First-principles data

With ωB97X-D3(BJ), we obtain for gaseous Ru(cod)⁺ (doublet, cation of: (1,5-cyclooctadiene)ruthenium) a minimum Ru–C distance between central atom and ligand of 2.075 angstrom and a max. central atom-ligand distance d(Ru-C) of 2.089 angstrom.